| crystal | space group | case | functional | remark | result |
|---|---|---|---|---|---|
| wurtzite AlN | P63mc | Ta on Al's site, charge +1, spin 1/2, about Cs symmetry, nucleus: Al with 4 N at 1.87 to 1.91 Å, 3.03 Å from the atom with the most spin | DD-PBE0 on HSE06 geometries | - | Voronoi spin population of the atom 0.011 electrons |
| rhodium aluminide | Pm$\bar{3}$m | Mo substituting for Al | PBEsol on r2SCAN geometries | not checked against measurements | defect formation energy of dissolved Mo, chemical potentials fixed by bulk Mo and bulk Al 3.69 eV |
| Ge(100)-(2×1), with one H on each dimer atom | - | C atom (in C2H5; bonded to 3 H and C) of the adsorbed product of the step Ge-H* + ZnEt2 → Ge-Et* + ZnHEt, coverage 0.78 per nm² | r2SCAN on r2SCAN+rVV10 geometries | the product may have lower forms | ground-state Bader charge of C 0.04 e; q$_{Bader}$(C) with the core hole (hole charge included) -1.12 e; change in adsorbate Bader electron population from the ground state to the core-hole state (overestimates electron transfer) 0.25 |
| 4-atom Ir cluster on CH$_{3}$-terminated Si(111), with one CH$_{3}$ per top-layer Si atom | - | - | r2SCAN+rVV10 | this method missed its lab check; reactions weren't searched for, so a lower one may exist | energy of the surface-bond-breaking configuration relative to the lowest-energy intact configuration -12.85 eV |
| a-SiC:H (42 at.% H, Si$_{40}$C$_{44}$H$_{60}$) | - | reaction Si-CH3 + H2S → Si-SH + CH4 of one molecule with one Si-CH3 bond, for cleavage of one typical Si–C bond of length 1.86 Å, Si center bound to 4 C, departing C bound to 3 H and 1 Si, angles at C of 107°, 113° and 114° to the bond | rev-vdW-DF2 on r2SCAN+rVV10 geometries | the same calculation in r2SCAN+rVV10 missed its lab check on reaction energies; the glass is a bond-switching model | ΔE$_{rxn}$ (vs. free molecule + empty glass, by-product removed to the gas phase, negative = favourable) -0.85 eV |
| Pd on Ta's site in amorphous Ta50C25N25 | - | mean over sites | RPBE on r2SCAN geometries | not checked against measurements; a learned potential made the glass | formation energy of the substitutional atom, bulk Pd and Ta references 1.47 eV |
| amorphous In-Ga-Zn-O (In:Ga:Zn = 1:3:6) | - | O atom (bonded to 2 Ga and 1 Zn; 3.90 Å from the defect) at interstitial H (charge -1; as a hydroxyl; nearest metals Zn at 2.4 Å, Ga at 2.4 Å, Ga at 2.6 Å, Ga at 2.8 Å and Zn at 3.1 Å) | DFT (r2SCAN) | not checked against measurements; a learned potential made the glass; metals trap two of the electrons, and in HSE06 such forms are almost never as stable as charge +1; without the cell's charged background, about 0.2 eV higher per unit of positive charge; with the core hole its sign may differ | O 1s binding energy shift without final-state effects, relative to the O average in the defect-free film 0.63 eV; initial-state ΔBE(O 1s) vs. the same atom without the defect 0.04 eV |
| β-Ga$_{2}$O$_{3}$(010) (clean surface) | - | etch step (*F)(*O)2(*OH)GaF2 → the surface without it + GaF3(g) (GaF3 leaving; once the site has reacted with 3 HF), periodic slab with a lateral area of 1.37 nm² | r2SCAN+rVV10 | it's only for a move to another site; the saddle may be that of another motion; the surface is metastable, as it has a lower form | transition-state shift in the cell's outward dipole moment, referenced to the surface before the step 0.26 e Å |
| gaseous MnCpF | - | name: (cyclopentadienyl)fluoromanganese | binary-encounter-Bethe (BEB) theory on G0W0 levels//ωB97X-D3(BJ) | not checked against measurements | σ$_{max}$ (total electron-impact ionization) 16.0 Å²; electron energy at the peak of the ionisation cross section 84 eV |
| baddeleyite-type hafnium oxide | - | C substituting for O next to S substituting for O, charge +2, on the O site with 3 Hf at 2.04 to 2.14 Å, atom: C with 1 O at 1.53 Å, 1 S at 1.84 Å and 2 Hf at 2.16 to 2.30 Å, part of the defect | r2SCAN ΔSCF | such values missed their lab check | C 1s BE shift referenced to the C_i defect with charge +4 -7.09 eV; initial-state component of the C 1s XPS chemical shift, referenced to the carbon interstitial in the +4 charge state -5.95 eV; final-state relaxation contribution to the C 1s BE shift (reference: C interstitial at charge +4) -1.14 eV |
| the Σ51 (117)[1-10] symmetric tilt grain boundary in fcc Cu | - | pulled along its normal at 0 K with the lateral lattice held, 48-site bicrystal 2.5 Å across at its narrowest with boundaries 12 Å apart, 450 eV cutoff, strain counted from the clean bicrystal's length, tension positive | RPBE | not fully relaxed | axial stress at an applied strain of 17.25% 9.1 GPa; axial stress at an applied strain of 18% 8.4 GPa; axial stress at an applied strain of 21% 8.9 GPa; axial stress at an applied strain of 24% 8.7 GPa |
| α-cristobalite SiO$_{2}$(101) surface with 4.9 NH$_{2}$ groups per nm² | - | etch step (*O)2SiF2 + H2O(g) → (*O)SiF2(OH) + *OH (H2O breaking the Si-O back bond; once the site has reacted with 1 HF), periodic slab with a lateral area of 1.63 nm² | r2SCAN+rVV10 | not checked against measurements; the surface is metastable, as it has a lower form | energy change on adsorption of the intact reactant (negative if bound) -0.50 eV; energy of the product state with respect to the non-interacting reactants 0.02 eV; reaction energy from separated reactants to product at the most favorable site found -0.43 eV |
| a-In-Ga-O (cation ratio In:Ga = 3:1) | - | O atom (of a hydroxyl; neighbours In at 2.13 Å (which has 6 O), Ga at 2.20 Å (5 O), In at 2.25 Å (6 O); H at 0.974 Å; 0.97 Å from the defect) at interstitial H (charge +1; as a hydroxyl; nearest metals Ga at 2.2 Å, In at 2.6 Å, In at 2.6 Å, In at 2.7 Å and In at 2.7 Å) | LAK with a full core hole on r2SCAN geometries | such values missed their lab check; a learned potential made the glass | change in oxygen K-edge X-ray absorption onset energy from that of the same atom without the defect 2.07 eV; O K-edge NEXAFS centroid shift referenced to the same atom without the defect 1.19 eV |
| HF adsorbed on Rh(100) | - | - | r2SCAN+rVV10//rev-vdW-DF2 | the same calculation in rev-vdW-DF2 missed its lab check | E$_{ads}$ (negative if bound) -0.30 eV |
| a 4-layer stack of GaS in AbbA BaaB AccA CaaC stacking | - | sites lettered from the bottom, anions in capitals | DFT (LDA) | not checked against measurements | lattice parameter fixed to that of the isolated monolayer 3.532 Å; out-of-plane potential difference (top minus bottom, in vacuum) -23.0 mV; out-of-plane polarization P_2D (positive upward) -0.204 pC/m |
| reaction MoH2(EtCp)2* → MoH2(cyclo[C(CHCH3)CHCHCHCH])(EtCp)* + H* on Mo(110) precovered with 9.1 H per nm² | - | simulation cell of 1.75 nm² in the surface plane | harmonic transition-state theory on RPBE//rev-vdW-DF2 | an adsorbate's ring lies on the surface, and has nearly left its metal; may be too fast, as any rise to the separated fragments isn't counted | base-10 logarithm of the forward reaction rate constant in s⁻¹ at 200 °C 4.1; base-10 logarithm of the forward reaction rate constant in s⁻¹ at 300 °C 5.5; base-10 logarithm of the forward reaction rate constant in s⁻¹ at 400 °C 6.6 |
| N_i point defect near the interface of a-Al$_{2}$O$_{3}$ on a-InGa$_{3}$Zn$_{2}$O$_{8}$ | - | 0.7 Å into the amorphous InGa3Zn2O8 from interface 2, bonded to 1 In + 2 O at charge +3, bonded to 1 Ga + 1 O + 2 Zn at charge -1 | HISS | one site in one model; the glass itself may hold the carrier; includes a wider rearrangement of the stack; the same calculation in HSE06 missed its lab check | E$_{t}$ − E$_{v}$ (+1/0), a-InGa$_{3}$Zn$_{2}$O$_{8}$ 2.94 eV |
| a-In-Zn-O (cation ratio In:Zn = 1:2) | - | O atom (neighbours Zn at 1.94 Å (which has 4 O), Zn at 1.97 Å (3 O), Zn at 2.07 Å (4 O), Zn at 2.17 Å (5 O); 2.73 Å from the defect) at an O vacancy (charge +2; the missing O was bonded to 1 In and 3 Zn; nearest metals Zn at 2.0 Å, Zn at 2.2 Å, In at 2.4 Å, Zn at 2.7 Å and Zn at 3.3 Å), spectral broadening 1 eV, measured ZnO peak used as the energy calibration standard | r2SCAN with half a core hole | not checked against measurements; a learned potential made the glass; includes a lasting rearrangement of the glass | O K-edge XANES peak height (absolute cross section, peak 1 of 3) 0.96 Mb; O K-edge XAS peak cross-section (peak 2 of 3) 0.73 Mb; O K-edge XANES peak cross-section (peak 3 of 3) 0.90 Mb |
| cubic BAs | F-43m | Ni on B's site, net spin 2 μB at charge -1 and 1 μB at charge -2 | DD-r2SCAN | - | (-/2-) double acceptor level above the valence band 1.67 eV; (-/2-) double acceptor level below the conduction band 0.21 eV |
| freestanding (100)-oriented antipolar Pbca ZrO$_{2}$ thin film with a thickness of 6 cation layers | - | top and bottom surfaces each with 2 HF added per 27 Å², Miller indices of the 10.1 × 5.3 × 5.1 Å cell | PBEsol on r2SCAN+rVV10 geometries | not checked against measurements; the bare film is only metastable | E$_{ads}$ per HF on the clean slab (negative if exothermic) -2.130 eV |
| tungsten disilicide | I4/mmm | S interstitial migration, [001] direction, where diffusivity is lowest | PBEsol + harmonic transition-state theory on rescaled r2SCAN geometries and vibrations | not checked against measurements; most of the impurity would be trapped at vacancies, so a measured diffusivity would be lower | log10 of the diffusion coefficient in m²/s at 100 °C -31.4; log10 of the diffusion coefficient in m²/s at 400 °C -19.7; log10 of the diffusion coefficient in m²/s at 800 °C -14.3; diffusion E$_{a}$ (local Arrhenius slope, 400 °C) 1.95 eV; common logarithm of the diffusion frequency factor D₀ in m²/s at 400 °C -5.1 |
| the product complex of the gas-phase ligand exchange ZrCl4 + GeH4 → ZrHCl3 + GeH3Cl | - | singlet | ωB97X-D3(BJ) | - | S − S(separated reactants) at 298 K and 1 bar -116.1 J/(mol K); Hirshfeld fragment charge (first reactant) -0.11 e |
| amorphous In-Ga-Zn-O (In:Ga:Zn = 1:4:1) | - | O atom (neighbours Ga at 1.86 Å (which has 4 O), In at 2.07 Å (5 O), In at 2.08 Å (6 O); 2.48 Å from the defect) at interstitial H (charge -1; as H on metal; nearest metals In at 1.7 Å, Ga at 2.6 Å, In at 2.7 Å, Ga at 2.8 Å and Zn at 2.8 Å) | LAK on r2SCAN geometries | such values missed their lab check; a learned potential made the glass; usually not the lowest form at this charge | ¹⁷O QCC (C_Q) 5.45 MHz; electric-field-gradient (EFG) asymmetry η 0.47 |
| 4H-silicon carbide | - | B substituting for Si next to F substituting for C, 4H polytype, charge +1, spin 1/2, on the hexagonal site of Si and the quasi-cubic site of C, about C1 symmetry, nucleus: Si with 4 C at 1.88 to 1.89 Å, 2.89 Å from the atom with the most spin | PBEsol on HSE06 geometries | this charge is never the stable one; the isotropic part lacks core polarization | Si-29 contact hyperfine constant -27.2 MHz; axial spin-dipolar term b of the ²⁹Si A-tensor (A∥ = a$_{iso}$ + 2b) -1.26 MHz |